Computed values

Formula; Space group; Case; Method; Remark; Result
As2HgK2Na2; R-3m, No. 166; -; r²SCAN; -; directionally averaged hole effective mass (harmonic mean) 1.167 m₀
2H-S2Sn; P-3m1, No. 164; two-dimensional crystal, layer count 1; PBEsol+D3(BJ); -; directionally averaged hole effective mass (harmonic mean) 0.450 m₀
CdNa2Se4Si; I-4, No. 82; -; OFR2; -; directionally averaged hole effective mass (harmonic mean) 1.134 m₀
Pb2Se3Sr; Immm, No. 71; -; PBEsol; -; "directionally averaged hole effective mass (harmonic mean) 0.231 m₀; G_Hill 27.20 GPa; E_Hill 69.24 GPa; highest zone-center phonon frequency of the computed cell 156.8 1/cm; νH 0.273; longitudinal sound speed in the polycrystalline material 3.515 km/s"
NNbO; C2/m, No. 12; -; mBJ; -; directionally averaged hole effective mass (harmonic mean) 1.368 m₀
CdMg2Se3; Cc, No. 9; -; HSE06; -; directionally averaged hole effective mass (harmonic mean) 0.467 m₀
InSbTe3; Pnma; sheet, 2 layers; r²SCAN+D3(BJ); -; directionally averaged hole effective mass (harmonic mean) 0.368 m₀
CaCu2GeS4; I-42m, No. 121; -; r²SCAN; -; directionally averaged hole effective mass (harmonic mean) 0.895 m₀
O6ScTaTi; P42nm, No. 102; -; PBEsol; -; "directionally averaged hole effective mass (harmonic mean) 2.227 m₀; G_Hill 100.4 GPa; E_Hill 260.8 GPa; elastic tensor component C11 271.8 GPa; elastic tensor component C12 190.4 GPa"
Hf3S4Se6Zr2; Cm, No. 8; -; r²SCAN+D3(BJ); -; directionally averaged hole effective mass (harmonic mean) 0.680 m₀
Mo2OsTe4; P-1, No. 2; -; mBEEF; -; directionally averaged hole effective mass (harmonic mean) 0.502 m₀
ordered Sn0.25Si0.75O2; P3m1, No. 156; -; MS2; -; directionally averaged hole effective mass (harmonic mean) 2.173 m₀
H2O6P2Zr; P-3, No. 147; two-dimensional crystal, thickness of 2 layers; r²SCAN+D3(BJ); doubtful; directionally averaged hole effective mass (harmonic mean) 2.780 m₀
AsBiCa2Cd; Cmc21, No. 36; -; LDA; doubtful: the gap is so narrow that the bands may be inverted; directionally averaged hole effective mass (harmonic mean) 0.182 m₀
BaCd2Cs2O4; C2/m, No. 12; -; PBEsol; doubtful; directionally averaged hole effective mass (harmonic mean) 1.956 m₀
Ag2Cl5FSn; I4mm, No. 107; -; PBEsol; doubtful; directionally averaged hole effective mass (harmonic mean) 0.531 m₀
Ag2Cl4CuLi; I-42m, No. 121; -; HSE06; -; "directionally averaged hole effective mass (harmonic mean) 2.904 m₀; median optical transition energy 10.16 eV; mixing enthalpy with respect to I-42m LiAg3Cl4 and I-42m LiCu3Cl4 5.396 meV/atom"
ordered PbS0.4Se0.6; Immm, No. 71; -; r²SCAN; doubtful; directionally averaged hole effective mass (harmonic mean) 0.140 m₀
Ca4PoTe3; Pm-3m, No. 221; -; PBEsol; -; "directionally averaged hole effective mass (harmonic mean) 0.276 m₀; G_Hill 24.43 GPa; E_Hill 60.73 GPa; highest zone-center phonon frequency of the computed cell 174.8 1/cm; mixing enthalpy with respect to Fm-3m CaPo and Fm-3m CaTe 4.041 meV/atom; νH 0.243"
Mo2Nb2O11; R-3m, No. 166; two-dimensional crystal, layer count 1; PBEsol; doubtful; directionally averaged hole effective mass (harmonic mean) 1.490 m₀
Lu4O9Sr3; R32, No. 155; -; BEEF-vdW; -; directionally averaged hole effective mass (harmonic mean) 0.996 m₀
K2Mg2AsSb; P4mm; -; PBEsol; doubtful; directionally averaged hole effective mass (harmonic mean) 0.545 m₀
K2Cd2SSe2; C2/m; -; OFR2; doubtful; directionally averaged hole effective mass (harmonic mean) 0.705 m₀
O3Sn2Sr; Cmcm, No. 63; -; PBEsol; -; directionally averaged hole effective mass (harmonic mean) 0.205 m₀